PET-OMat-S+D3(BJ) (machine-learned potential) predicts that the (100) surface of Ca2Pb (Pnma) (14.7 Å film) has a specific surface energy of 0.77 J m-2.
hybrid DFT (HSE06) predicts that the (100) ordered Sc0.4In0.4Ga0.2N surface (C2/m, #12) (slab thickness = 9.2 Å) (remark: doubtful: it includes the strain energy of another functional's geometry) has a specific surface energy of 2.92 J m-2.